Calculations on orthorhombic BiP<sub>3</sub>Se<sub>2</sub>Te<sub>4</sub> (space group Imm2, no. 44) (at 6 gigapascals) with r2SCAN yield a density of states within about 0.2 eV of the Fermi energy of 0.492 states/eV per atom.